| Compound | Functional | Remark | Δ_rG at 200 °C, p_i = 1 bar for every gas [eV] | Δ_rG at 300 °C, p_i = 1 bar for every gas [eV] |
|---|---|---|---|---|
| the reaction 1/2 [RhCl(CO)2]2(g) + 1/10 Si2H6(g) → Rh(s) + 1/5 SiCl2(g) + 2 CO(g) + 3/5 HCl(g) | RPBE//rev-vdW-DF2 | this method missed its lab check, putting depositions too far uphill | 0.08 | -0.23 |